Simulation summary

DFT-PBEsol gives an isolated W adatom on Zr(0001) (remark: functionals disagree on its spin) a shortest interatomic distance to Zr at the top of the lowest hopping barrier of 2.44 Å, a Δz from the clean surface's topmost atom, at the saddle point of the hop with the lowest activation energy of 1.57 Å and an absolute Hirshfeld spin moment of the adatom at the saddle point of the easiest hop of 0.00 Bohr magnetons.